Computed values

- clean (010) face of orthorhombic NiSi (Pnma, shortest axis b), I atom (bonded to Si, and to Si of the surface) of intact adsorbed SiI4, θ = 0.89 nm⁻²: r2SCAN on r2SCAN+rVV10 geometries (remark: the thin slab distorts; the surface is metastable, as it has a lower form; partly dissociated, with a bond stretched by over 18%; at best metastable, as a reacted form is lower) I Bader charge (ground state) -0.35 e, net Bader charge of the core-ionized iodine atom, core-hole charge included 0.03 e, increase in the adsorbate's Bader electron population with the core hole (an overestimate of the charge transfer) 0.76
- pristine CoSi2(111) terminated by a complete Si–Co–Si triple layer, I atom (in I3Ti; bonded to Ti, and to Co and Si of the surface) of reacted TiI4 (split into I3Ti (on Co and Si) and I (on Co and Si)), θ = 0.91 nm⁻²: r2SCAN on r2SCAN+rVV10 geometries (remark: other products may be lower) I Bader charge (ground state) -0.32 e, net Bader charge of the core-ionized iodine atom, core-hole charge included 0.03 e, increase in the adsorbate's Bader electron population with the core hole (an overestimate of the charge transfer) 0.76